With HSE06, we obtain for the F–Sc complex (FC–ScSi) in 4H-SiC [P63mc, no. 186] (4H polytype, charge +1, spin 1/2, on the hexagonal site of C and the quasi-cubic site of Si, about Cs symmetry, nucleus: Si with 4 C at 1.87 to 1.90 Å, 2.92 Å from the atom with the most spin, mean of 2 alike) a net unpaired spin inside the atomic Voronoi polyhedron of 0.018 electrons, a site-projected net spin of s character (PAW sphere) of 0.003 electrons, a p-orbital spin population in the atom's PAW sphere of 0.005 electrons and a Nd↑ − Nd↓ in the atom's PAW sphere of 0.004 electrons.
Calculations on an O atom (bonded to 4 Zn; 3.14 Å from the defect) at an O vacancy (charge 0; the missing O was bonded to 1 Ga and 2 Zn; nearest metals Ga at 1.5 Å, Zn at 1.5 Å, Zn at 1.8 Å, Ga at 3.1 Å and Zn at 3.2 Å) in amorphous oxide of Ga and Zn in the atomic ratio 1:5 with LAK on r2SCAN geometries (remark: such values missed their lab check; a learned potential made the glass) yield a ¹⁷O QCC (C_Q) of -0.50 MHz.
Calculations on an O atom (bonded to 2 In, 1 Ga and 1 Zn; 2.74 Å from the defect) at an O vacancy (charge +2; the missing O was bonded to 2 In and 2 Ga; nearest metals In at 2.2 Å, Ga at 2.3 Å, Ga at 2.4 Å, In at 2.7 Å and Ga at 3.3 Å) in a-InGaZnO4 with LAK on r2SCAN geometries (remark: such values missed their lab check; a learned potential made the glass) yield a ¹⁷O QCC (C_Q) of 1.22 MHz.
Calculations on a surface O atom (bonded to H and Hf, and to Al of the adsorbate; level with the adsorbate-free surface's top heavy atom) beside the adsorbed product of the step O-H* + AlMe2(OiPr) → O-AlMe(OiPr)* + CH4 on hydroxyl-terminated monoclinic HfO2 (-111) (terminal OH: 2.3 nm⁻², bridging OH: 2.3 nm⁻², H2O: 2.3 nm⁻²) (at a coverage of 0.76/nm²) with r2SCAN ΔSCF on r2SCAN+rVV10 geometries (remark: its lab check passed, but had no case like this; the product may have lower forms) yield an EB(O 1s) (adsorbate-free surface E_vac = 0, calibrated to one experimental line) of 537.06 eV, an O 1s CLS relative to the substrate component of 2.33 eV, an initial-state component of the O 1s binding energy shift with respect to the substrate line of 0.87 eV and a final-state contribution to the O 1s core-level shift relative to the substrate peak of 1.46 eV.
With ωB97X-D3(BJ), we obtain for the gas-phase ligand exchange SiH2(CH3)2 + SiH4 → SiH3CH3 + SiH3CH3 a first reactant's reacting Si–C bond length of 1.87 Å, a MBO of the reacting Si–C bond in reactant 1 of 1.10, a Hirshfeld atomic charge on silicon in reactant 1 of 0.34 e, a r(Si-H) for the reacting bond of reactant 2 of 1.48 Å, a MBO of the reacting Si–H bond in reactant 2 of 0.96 and a net atomic charge of Si in the second reactant from Hirshfeld analysis of 0.29 e.
With LDA on r2SCAN+rVV10 geometries, we obtain for an isolated slab with 6 metal-atom layers built from bulk P21/c Hf0.5Zr0.5O2 in the (-111) orientation (Hf and Zr in alternate planes, bare, 1 Be on Hf sites and 1 O vacancy per 44 Å² cell, dopants in the second cation layer) (remark: not checked against measurements; includes a move of the O vacancy to the surface) an incorporation energy per Be dopant from wurtzite BeO, with monoclinic HfO2 as by-product of 2.455 eV per Be and a change in vacuum-level discontinuity on dopant incorporation (surface near the dopants minus remote surface) of -0.24 eV.
With r²SCAN, we obtain for an In atom (bonded to 5 O; 2.94 Å from the defect) at an O vacancy holding two H (charge +2; as one H on metal and a hydroxyl; the missing O was bonded to 1 In, 1 Ga and 1 Zn; nearest metals Zn at 1.9 Å, Ga at 2.1 Å, In at 2.9 Å, Ga at 3.3 Å and Ga at 3.3 Å) in amorphous multicomponent oxide with In, Ga and Zn cations in a mole ratio of 1:2:1 (remark: not checked against measurements; a learned potential made the glass; without the cell's charged background, about 0.2 eV higher per unit of positive charge; with the core hole its sign may differ) an In 1s binding energy shift in the initial-state approximation, relative to the In mean in the pristine film of 0.30 eV and an In 1s binding energy shift in the initial-state approximation, relative to the same atom without the defect of 0.20 eV.
Calculations on an Y dopant on a Ti site (YTi) in anatase (TiO2) (spin state with total moment 2 μB for defect charge +1 and 1 μB for defect charge 0) with r²SCAN (remark: the same atoms are lower as another defect; such values missed their lab check) yield an effective mode energy in charge state +1, one-dimensional +1/0 configuration coordinate of 32 meV, an energy released on relaxing charge state 0 from the equilibrium geometry of charge state +1 to its own of 1.13 eV, a mean number of phonons emitted (Huang–Rhys factor) on relaxing in charge state 0 from the charge +1 geometry of 26 and an effective mode energy in charge state 0, one-dimensional +1/0 configuration coordinate of 38 meV.
With r2SCAN ΔSCF on r2SCAN+rVV10 geometries, we obtain for a C atom (bonded to 3 H and Al, and to Ga of the surface) of intact adsorbed AlMe3 on bare GaAs (110) substrate (at a coverage of 0.74/nm²) (remark: its lab check passed, but had no case like this) an EB(C 1s) (adsorbate-free surface E_vac = 0, calibrated to one experimental line) of 288.95 eV.
Calculations on the reaction Ta-O + H2S → Ta-SH + H-O of one molecule with one Ta-O bond in Ta2O5 (amorphous) (attack on Ta bonded to 6 O, cleaving one typical 2.02 Å bond to O that bridges 2 Ta at 167°) with transition-state theory on r2SCAN+rVV10 (remark: not checked against measurements; a learned potential made the glass; other bonds change too; may be several orders of magnitude too high; the search is unsure in glasses with a metal; includes the molecule's move from another atom, where it may react more easily; the attacked bond doesn't fully break; no tunnelling or back reaction) yield a log10(k/s⁻¹) at 25 °C, with the molecule already next to the bond of -11.7.
With DD-r2SCAN, we obtain for Y on Al's site next to interstitial O in alpha-Al2O3 [R-3c] (in its lowest form at each charge) (remark: not checked against measurements) a relaxation volume for q = +2, EF at the VBM of 24.4 Å³ and a relaxation volume (charge state +2, electron reservoir at the CBM) of 40.5 Å³.
Calculations on the Ni interstitial (Ni(i)) in antimonselite (Sb2Se3) with G0W0@r2SCAN + r2SCAN+rVV10 relaxation energies (remark: a lower state may be missing; less sure for a partly filled d or f shell; a charge may not be stable; not converged with the cell's size; not checked against measurements) yield a (2+/+) CTL above the VBM of 0.36 eV.